Computed values

C11b HfPd2, neutral Pd monovacancy, under +2.4% of biaxial strain in the (001) plane, 27-atom cell, Pd-rich by SevenNet-l3i5 (machine-learned potential) -> defect formation enthalpy ΔHf 1.85 eV
MgGeN2 (magnesium germanium nitride) [P3m1, No. 156], neutral O interstitial, under +1.6% of biaxial strain in the (0001) plane (on the ordered crystal's own axes), 36-atom cell, from the pure elements by DFT (LDA) (remark: doubtful: it includes the strain energy of another functional's geometry) -> defect formation enthalpy ΔHf -0.83 eV
ordered PbTe0.25Se0.75 [Pm-3m, No. 221], neutral Cu interstitial, 32-atom cell, from the pure elements by PET-OMAD-S (machine-learned potential) -> defect formation enthalpy ΔHf 0.61 eV
Ti-Cu-Al compound TiCu6Al [Pmm2, No. 25], neutral Al-on-Ti antisite, 32-atom cell, from the pure elements by DFT-PBEsol -> defect formation enthalpy ΔHf -0.57 eV
In2Al4P3As3 [Cm, No. 8], neutral P-on-Al antisite (site 3 of 4), 36-atom cell, from the pure elements by DFT-r2SCAN -> defect formation enthalpy ΔHf 3.23 eV
In3AlGa2N6 [P31m], neutral Ga-on-In antisite, 36-atom cell, from the pure elements by DFT-PBE (remark: doubtful: it includes the strain energy of another functional's geometry) -> defect formation enthalpy ΔHf -1.97 eV
BiSbSeTe2 [Cm, No. 8], neutral Se monovacancy (6-fold site), 30-atom cell, from the pure elements by TPSS (remark: doubtful: it includes the strain energy of another functional's geometry) -> defect formation enthalpy ΔHf 2.09 eV
V2HfSi [Fm-3m], neutral Si vacancy, 32-atom cell, from the pure elements by DFT-PBEsol (remark: doubtful) -> defect formation enthalpy ΔHf 5.25 eV
GeBi2Te4 [R3m], neutral Li interstitial, 28-atom cell, from the pure elements by optB88-vdW (remark: doubtful: it includes the strain energy of another functional's geometry) -> defect formation enthalpy ΔHf -0.87 eV
gallium scandium oxide (GaSc3O6) [R-3, No. 148], neutral Sc monovacancy (site 2 of 2), 40-atom cell, from the pure elements by SevenNet-0+D3(BJ) (machine-learned potential) -> defect formation enthalpy ΔHf 12.48 eV
CrSiTe3 (chromium silicon tritelluride) [R-3, No. 148], neutral native Cr interstitial, 30-atom cell, from the pure elements by DFT (LDA) (remark: doubtful: it includes the strain energy of another functional's geometry) -> defect formation enthalpy ΔHf 1.48 eV
tin niobium vanadium sulfide (SnNbVS6) [Cm, No. 8], neutral S monovacancy (next to 2 Sn and 1 V), 27-atom cell, from the pure elements by DFT (LDA) (remark: doubtful: it includes the strain energy of another functional's geometry) -> defect formation enthalpy ΔHf 1.02 eV
tantalum molybdenum nitride (TaMoN2) [P-3m1, No. 164], neutral Ta monovacancy, 36-atom cell, from the pure elements by DFT-r2SCAN -> defect formation enthalpy ΔHf 1.29 eV
Ge2SiN4 [I-42d], neutral N vacancy, 28-atom cell, from the pure elements by LAK (remark: doubtful: it includes the strain energy of another functional's geometry) -> defect formation enthalpy ΔHf 3.75 eV
ordered Ga0.5Al0.5Sb [P3m1, No. 156], neutral Sb monovacancy (next to 1 Al and 3 Ga), 36-atom cell, from the pure elements by MACE-MPA-0 (machine-learned potential) -> defect formation enthalpy ΔHf 2.74 eV
ordered Ga0.4Al0.6Sb [Cm, No. 8], neutral Ga-on-Al antisite (site 1 of 3), 30-atom cell, from the pure elements by DFT (LDA) -> defect formation enthalpy ΔHf 0.05 eV
NaLiTaNbO6 [R3, No. 146], neutral Na monovacancy, 40-atom cell, from the pure elements by DFT (LDA) (remark: doubtful: it includes the strain energy of another functional's geometry) -> defect formation enthalpy ΔHf 4.96 eV
Li-In compound LiIn [Pm-3m, No. 221], neutral N interstitial, 32-atom cell, Li-rich by PET-MAD-S 1.6 (machine-learned potential) -> defect formation enthalpy ΔHf 0.58 eV
hcp rhenium, neutral single vacancy, 48-atom cell, from the pure elements by PET-OMAD-S (machine-learned potential) -> defect formation enthalpy ΔHf 3.44 eV
ordered In0.8Ga0.2As [Cm, No. 8], neutral Ga-on-In antisite (site 3 of 4), 30-atom cell, from the pure elements by WC (remark: doubtful: it includes the strain energy of another functional's geometry) -> defect formation enthalpy ΔHf -0.05 eV
WSTe [P-6m2, No. 187], neutral W-on-Te antisite (site 2 of 2), 36-atom cell, from the pure elements by r2SCAN+rVV10 -> defect formation enthalpy ΔHf 4.02 eV
PbSnSe2Te, neutral Se-on-Te antisite in a sheet, 35-atom cell, from the pure elements by MACE-MPA-0 (machine-learned potential) -> defect formation enthalpy ΔHf -0.25 eV
Hf5CN4 [R-3m, No. 166], neutral N monovacancy (site 1 of 2), 30-atom cell, from the pure elements by DFT-r2SCAN -> defect formation enthalpy ΔHf 3.74 eV
ordered Cd0.25Zn0.75O [P3m1, No. 156], neutral O monovacancy (site 1 of 4), 32-atom cell, from the pure elements by DFT-PBEsol -> defect formation enthalpy ΔHf 3.44 eV
Hg3Zn3Se3Te2S [P31m], neutral Hg interstitial, 36-atom cell, from the pure elements by MACE-MPA-0 (machine-learned potential) -> defect formation enthalpy ΔHf 1.63 eV
defect chalcopyrite CdGa2Te4 [I-4], neutral Cd vacancy, 35-atom cell, from the pure elements by DFT-r2SCAN (remark: doubtful: it includes the strain energy of another functional's geometry) -> defect formation enthalpy ΔHf 2.69 eV
scandium aluminum indium oxide (ScAl2InO6) [R3, No. 146], neutral Al monovacancy (site 1 of 2), 40-atom cell, from the pure elements by MS2 (remark: doubtful: it includes the strain energy of another functional's geometry) -> defect formation enthalpy ΔHf 12.15 eV
InTe (indium(II) telluride) [P-6m2, No. 187], neutral Cu interstitial, 32-atom cell, Te-rich by rev-vdW-DF2 (remark: doubtful) -> defect formation enthalpy ΔHf 1.18 eV
SnGeO4 [P-3m1], neutral Sn vacancy, 24-atom cell, from the pure elements by DFT (LDA) (remark: doubtful: it includes the strain energy of another functional's geometry) -> defect formation enthalpy ΔHf 10.70 eV
rubidium zinc arsenide (RbZn4As3) [P4/mmm, No. 123], neutral H interstitial, 32-atom cell, from the pure elements by DFT-PBEsol -> defect formation enthalpy ΔHf 0.67 eV
NaPSe2 [C2/m], neutral P-on-Se antisite (4-fold site), 32-atom cell, from the pure elements by DFT-r2SCAN -> defect formation enthalpy ΔHf 1.01 eV
beryllium tantalum vanadium boride (Be2TaVB2) [P-6m2, No. 187], neutral Ta-on-Be antisite, 24-atom cell, from the pure elements by DFT-PBEsol -> defect formation enthalpy ΔHf 6.79 eV